Calculated properties

| Compound | Case | Method | Remark | Reaction enthalpy at 298 K [eV] |
|---|---|---|---|---|
| reaction Rh(C2H4)2(acac)(g) + 18 O3(g) → Rh(s) + 9 CO2(g) + 11/2 H2(g) + 18 O2(g) + 2 H2O(g) | acac: acetylacetonate | ωB97M-V with measured sublimation enthalpies | this method missed its lab check | -72.44 |
| reaction Mo(PhMe)2(g) + 10 CH3OH(g) → Mo(s) + 10 CO(g) + 14 CH4(g) | - | ωB97M-V with measured sublimation enthalpies | this method missed its lab check | -4.20 |
| reaction IrCp(CO)2(g) + 25/2 O3(g) → Ir(s) + 5 CO2(g) + 2 CO(g) + 25/2 O2(g) + 5/2 H2O(g) | - | CCSD(T) with measured sublimation enthalpies | - | -45.81 |
| reaction Rh(C2H4)2Cp(g) + AlI3(g) + 1/2 H2(g) → RhAl(s) + CpH(g) + 2 C2H4(g) + 3/2 I2(g) | - | CCSD(T) with measured sublimation enthalpies and rev-vdW-DF2's formation energy of the solid | - | 1.21 |
| reaction Co(EtCp)2(g) + Al(CH3)3(g) → CoAl(s) + 31/14 cyclo[C(CHCH3)CHCHCHCH](g) + 23/14 H2(g) + 3/2 CH4(g) | - | ωB97M(2) with measured sublimation enthalpies and rev-vdW-DF2's formation energy of the solid | the same calculation in ωB97M-V missed its lab check | 2.06 |
| reaction Nb(N(CH3)2)5(g) + 2 SiH3CH3(g) → NbSi2(s) + 5 CH3NCH2(g) + 9/2 H2(g) + 2 CH4(g) | - | CCSD(T) with measured sublimation enthalpies and rev-vdW-DF2's formation energy of the solid | - | 2.87 |
| the reaction [RuCl2(CO)3]2(g) + 5 SiH4(g) → Ru2Si3(s) + 2 SiCl2(g) + 6 CO(g) + 10 H2(g) | - | ωB97M(2) with measured sublimation enthalpies and rev-vdW-DF2's formation energy of the solid | the same calculation in ωB97M-V missed its lab check | 1.40 |
| reaction 4 [Al(N(CH3)2)3]2(g) + RuCl2(CO)3(g) → RuAl6(s) + 2 AlCl(g) + 12 HN(CH3)2(g) + 12 CH3NCH2(g) + 3 CO(g) | - | ωB97M-V with measured sublimation enthalpies and rev-vdW-DF2's formation energy of the solid | this method missed its lab check | 28.60 |
| reaction Ta(CH3O)5(g) + 2 SiHCl3(g) → TaSi2(s) + 5 CO(g) + 11/2 H2(g) + 6 HCl(g) | - | CCSD(T) with measured sublimation enthalpies and rev-vdW-DF2's formation energy of the solid | - | 11.56 |
| reaction Ru(Me-amd)2(CO)2(g) + 5 CH3CH2OH(g) → Ru(s) + 5 CH3CHO(g) + 2 CH2CO(g) + 2 N2(g) + 6 CH4(g) | Me-amd: N,N'-dimethylacetamidinate | ωB97M(2) with measured sublimation enthalpies | the same calculation in ωB97M-V missed its lab check | 0.96 |
| the reaction TiCpCl3(g) + 4 SiH2I2(g) → TiSi2(s) + CpH(g) + 3/2 SiCl2(g) + 1/2 SiI2(g) + 7 HI(g) | - | ωB97M(2) with measured sublimation enthalpies and rev-vdW-DF2's formation energy of the solid | the same calculation in ωB97M-V missed its lab check | 7.67 |
| the reaction MoO2Cl2(g) + 2 SiCl4(g) + 7 H2(g) → MoSi2(s) + 10 HCl(g) + 2 H2O(g) | - | ωB97M-V with measured sublimation enthalpies and rev-vdW-DF2's formation energy of the solid | this method missed its lab check | 3.48 |
| reaction 2 Co(CH2CHCH2)(CO)3(g) + 9 AlH3(N(CH3)3)(g) → Co2Al9(s) + 9 N(CH3)3(g) + 2 CH3CHCH2(g) + 6 CO(g) + 25/2 H2(g) | - | ωB97M(2) with measured sublimation enthalpies and rev-vdW-DF2's formation energy of the solid | the same calculation in ωB97M-V missed its lab check | 4.54 |
| reaction 2 Ni(CH2CHCH2)Cp(g) + 4 SiHCl3(g) → Ni2Si(s) + 3 SiCl4(g) + 2 CpH(g) + 2 CH3CHCH2(g) | - | CCSD(T) with measured sublimation enthalpies and rev-vdW-DF2's formation energy of the solid | - | -2.73 |
| reaction 1/2 [NiCl2]2(g) + 3 SiH3CH3(g) → NiSi2(s) + SiCl2(g) + 3 H2(g) + 3 CH4(g) | - | ωB97M(2) with measured sublimation enthalpies and rev-vdW-DF2's formation energy of the solid | the same calculation in ωB97M-V missed its lab check | -2.40 |
| the reaction 3 Al(CH3)3(g) + 1/2 [ScCl3]2(g) → Al3Sc(s) + 3 C2H6(g) + 3 CH3Cl(g) | - | ωB97M(2) with measured sublimation enthalpies and rev-vdW-DF2's formation energy of the solid | the same calculation in ωB97M-V missed its lab check | 2.87 |
| reaction 3 Ir(CH2CHCH2)3(g) + 5 SiH4(g) → Ir3Si5(s) + 9 CH3CHCH2(g) + 11/2 H2(g) | - | CCSD(T) with measured sublimation enthalpies and rev-vdW-DF2's formation energy of the solid | - | -11.62 |
| reaction Ru(acac)2(CO)2(g) + 1/3 Si3H8(g) → RuSi(s) + 2 CH3CHO(g) + 2 C2H4(g) + 4 CO(g) + 1/3 H2(g) | acac: acetylacetonate | CCSD(T) with measured sublimation enthalpies and rev-vdW-DF2's formation energy of the solid | - | 2.68 |
| reaction 5 MoCl4(g) + 16 SiHCl3(g) → Mo5Si3(s) + 13 SiCl4(g) + 16 HCl(g) | - | ωB97M-V with measured sublimation enthalpies and rev-vdW-DF2's formation energy of the solid | this method missed its lab check | -9.06 |
| reaction Ir(EtCp)(cod)(g) + 3/2 Al(CH3)2Cl(g) → IrAl(s) + 1/2 AlCl3(g) + cyclo[C(CCH2)CHCHCHCH](g) + 4 C2H4(g) + 1/4 C2H2(g) + 5/2 CH3(g) | cod: 1,5-cyclooctadiene | ωB97M(2) with measured sublimation enthalpies and rev-vdW-DF2's formation energy of the solid | the same calculation in ωB97M-V missed its lab check | 8.85 |
| overall reaction Ni(PF₃)₄(g) + (1/3) Si₃H₈(g) = NiSi(s) + 4 PF₃(g) + (4/3) H₂(g) | - | ωB97M-V with measured sublimation enthalpies and rev-vdW-DF2's formation energy of the solid | this method missed its lab check | -0.26 |
| reaction Ti(N(CH3)2)4(g) + 3/2 [AlI3]2(g) + 5/2 H2(g) → Al3Ti(s) + 4 CH3NCH2(g) + 9 HI(g) | - | ωB97M(2) with measured sublimation enthalpies and rev-vdW-DF2's formation energy of the solid | the same calculation in ωB97M-V missed its lab check | 14.42 |
| reaction TiCl₄(g) + 7/6 Al(CH₃)₃(g) → TiAl(s) + 1/6 AlCl₃(g) + 7/2 CH₃Cl(g) | - | ωB97M-V with measured sublimation enthalpies and rev-vdW-DF2's formation energy of the solid | this method missed its lab check | 3.48 |
| reaction Cu(hfac)2(g) + 2 [AlCl3]2(g) + 4 H2(g) → CuAl2(s) + 2 Al(hfac)Cl2(g) + 8 HCl(g) | hfac: hexafluoroacetylacetonate | ωB97M(2) with measured sublimation enthalpies and rev-vdW-DF2's formation energy of the solid | the same calculation in ωB97M-V missed its lab check | 5.44 |
| the reaction 1/2 [Cu(Me-amd)]2(g) + 8/3 [AlH(CH3)2]2(g) → CuAl(s) + 1/3 Al(Me-amd)(CH3)2(g) + 2/3 AlH2(Me-amd)(g) + 10/3 Al(CH3)3(g) + 2 H2(g) | Me-amd: N,N'-dimethylacetamidinate | ωB97M-V with measured sublimation enthalpies and rev-vdW-DF2's formation energy of the solid | this method missed its lab check | -0.29 |
| reaction 5 Rh(acac)(CO)2(g) + 3 SiHCl3(g) + 11/2 H2(g) → Rh5Si3(s) + 5 CH3CCH(g) + 5 CH2CO(g) + 10 CO(g) + 9 HCl(g) + 5 H2O(g) | acac: acetylacetonate | ωB97M-V with measured sublimation enthalpies and rev-vdW-DF2's formation energy of the solid | this method missed its lab check | 15.74 |